{"formula": "wurtzite GaN", "sg": "P63mc", "case": "Ga on N's site, charge +3, spin 1/2, about Cs symmetry, nucleus: Ga with 3 N at 1.85 to 1.99 Å and 1 Ga at 2.39 Å, 2.39 Å from the atom with the most spin, mean of 2 alike", "xc": "DD-PBE0 on HSE06 geometries", "remark": "this charge is never the stable one; the isotropic part lacks core polarization", "A_iso(⁶⁹Ga) [MHz]": 50.6, "anisotropic part (A∥ − a_iso)/2 of the ⁶⁹Ga hyperfine interaction [MHz]": 17.4}